Computed values

single W atom adsorbed on a pseudomorphic Mo bilayer on Ru(0001) by transition-state theory on PBEsol (remark: not checked against measurements; the adatom is partly embedded, or the surface buckles under it; the added element's arrangement is assumed; the prefactor is assumed, and may be tenfold off) => Γ_hop per path in the easiest direction at 25 °C 3.1e+06 s⁻¹, Γ_hop per path in the easiest direction at 100 °C 7.1e+07 s⁻¹, Γ_hop per path in the easiest direction at 250 °C 2.8e+09 s⁻¹, Γ_hop per path in the easiest direction at 400 °C 2.3e+10 s⁻¹
a single Ag adatom on monolayer WSe2 under 3% of biaxial tension by transition-state theory on PBEsol with r²SCAN+rVV10's prefactor (remark: the same calculation in r2SCAN+rVV10 missed its lab check on barriers) => Γ_hop per path in the easiest direction at 25 °C 3.7e+10 s⁻¹
isolated In adatom on H-covered Si(111) (H bound 1:1 to the top-layer Si atoms) by transition-state theory on PBEsol with r²SCAN+rVV10's prefactor (remark: the same calculation in r2SCAN+rVV10 missed its lab check on barriers; only a scale, as the barrier is under 3 kT) => Γ_hop per path in the easiest direction at 250 °C 6.4e+10 s⁻¹
isolated Mo adatom on Al(111) with 25% Pb in the top layer by transition-state theory on r²SCAN+rVV10 (remark: not checked against measurements; the adatom is metastable, as it's lower once it enters or rearranges the surface; functionals disagree on its spin; the added element's arrangement is assumed; the prefactor is assumed, and may be tenfold off) => Γ_hop per path in the easiest direction at 25 °C 0.038 s⁻¹, Γ_hop per path in the easiest direction at 100 °C 34 s⁻¹, Γ_hop per path in the easiest direction at 250 °C 86000 s⁻¹, Γ_hop per path in the easiest direction at 400 °C 7.1e+06 s⁻¹
Cr adatom on Cu(100) by transition-state theory on RPBE with r²SCAN+rVV10's prefactor (remark: the same calculation in r2SCAN+rVV10 missed its lab check on barriers) => Γ_hop per path in the easiest direction at 25 °C 1.8e+06 s⁻¹, Γ_hop per path in the easiest direction at 100 °C 3.2e+07 s⁻¹, Γ_hop per path in the easiest direction at 250 °C 8.7e+08 s⁻¹, Γ_hop per path in the easiest direction at 400 °C 5.4e+09 s⁻¹
Cr adatom on Re(0001) by transition-state theory on RPBE with r²SCAN+rVV10's prefactor (remark: the same calculation in r2SCAN+rVV10 missed its lab check on barriers; functionals disagree on its spin) => Γ_hop per path in the easiest direction at 25 °C 2.8e+10 s⁻¹, Γ_hop per path in the easiest direction at 100 °C 6.6e+10 s⁻¹
lone rhodium adatom on otherwise adsorbate-free β-Mo2N(001) by transition-state theory on RPBE with rev-vdW-DF2's prefactor (remark: the same calculation in r2SCAN+rVV10 missed its lab check on barriers) => Γ_hop per path in the easiest direction at 25 °C 5.1e-07 s⁻¹, Γ_hop per path in the easiest direction at 100 °C 0.0025 s⁻¹, Γ_hop per path in the easiest direction at 250 °C 40 s⁻¹, Γ_hop per path in the easiest direction at 400 °C 8600 s⁻¹
single Zn adatom on clean InP(110) by transition-state theory on HSE06//r²SCAN+rVV10 with r²SCAN+rVV10's prefactor (remark: the same calculation in r2SCAN+rVV10 missed its lab check on barriers; the adatom is metastable, as it's lower once it enters or rearranges the surface) => Γ_hop per path in the easiest direction at 25 °C 5100 s⁻¹, Γ_hop per path in the easiest direction at 100 °C 300000 s⁻¹, Γ_hop per path in the easiest direction at 250 °C 3.1e+07 s⁻¹, Γ_hop per path in the easiest direction at 400 °C 4e+08 s⁻¹
a single Ag adatom on Ag(111) under 1.5% of biaxial tension by transition-state theory on RPBE with r²SCAN+rVV10's prefactor (remark: not checked against measurements; only a scale, as the barrier is under 3 kT) => Γ_hop per path in the easiest direction at 25 °C 1.5e+11 s⁻¹, Γ_hop per path in the easiest direction at 100 °C 2.3e+11 s⁻¹, Γ_hop per path in the easiest direction at 250 °C 3.9e+11 s⁻¹, Γ_hop per path in the easiest direction at 400 °C 5.1e+11 s⁻¹
single Co atom adsorbed on the Ta(110) surface at a biaxial tensile strain of 1.5% by transition-state theory on PBEsol with r²SCAN+rVV10's prefactor (remark: not checked against measurements; functionals disagree on its spin) => Γ_hop per path in the easiest direction at 25 °C 140 s⁻¹, Γ_hop per path in the easiest direction at 100 °C 16000 s⁻¹, Γ_hop per path in the easiest direction at 250 °C 3.7e+06 s⁻¹, Γ_hop per path in the easiest direction at 400 °C 7.4e+07 s⁻¹
a single Mg adatom on bare InAs(110) by transition-state theory on r²SCAN+rVV10 (remark: this method missed its lab check on barriers; the adatom is metastable, as it's lower once it enters or rearranges the surface) => Γ_hop per path in the easiest direction at 25 °C 8.7 s⁻¹, Γ_hop per path in the easiest direction at 100 °C 2000 s⁻¹, Γ_hop per path in the easiest direction at 250 °C 1e+06 s⁻¹, Γ_hop per path in the easiest direction at 400 °C 3.2e+07 s⁻¹
lone Au adatom on 1.5% biaxially compressed Ir(111) by transition-state theory on RPBE with r²SCAN+rVV10's prefactor (remark: not checked against measurements) => Γ_hop per path in the easiest direction at 25 °C 9e+09 s⁻¹, Γ_hop per path in the easiest direction at 100 °C 2.4e+10 s⁻¹
single Ni adatom on Ni(111) under 3% biaxial compressive strain by transition-state theory on RPBE (remark: not checked against measurements; only a scale, as the barrier is under 3 kT) => Γ_hop per path in the easiest direction at 100 °C 1.8e+11 s⁻¹, Γ_hop per path in the easiest direction at 250 °C 3.8e+11 s⁻¹, Γ_hop per path in the easiest direction at 400 °C 5.6e+11 s⁻¹
isolated V adatom on the clean, Ti-terminated TiN(111) surface by transition-state theory on rev-vdW-DF2 (remark: the same calculation in r2SCAN+rVV10 missed its lab check on barriers; the program warned about an electronic state; only a scale, as the barrier is under 3 kT) => Γ_hop per path in the easiest direction at 400 °C 2.2e+11 s⁻¹
In adatom on Pd(111) by transition-state theory on PBEsol (remark: the same calculation in r2SCAN+rVV10 missed its lab check on barriers) => Γ_hop per path in the easiest direction at 25 °C 2.6e+10 s⁻¹, Γ_hop per path in the easiest direction at 100 °C 5.8e+10 s⁻¹
lone Pt adatom on 3% biaxially compressed W(110) by transition-state theory on r²SCAN+rVV10 (remark: not checked against measurements) => Γ_hop per path in the easiest direction at 25 °C 1.9 s⁻¹, Γ_hop per path in the easiest direction at 100 °C 440 s⁻¹, Γ_hop per path in the easiest direction at 250 °C 210000 s⁻¹, Γ_hop per path in the easiest direction at 400 °C 6.5e+06 s⁻¹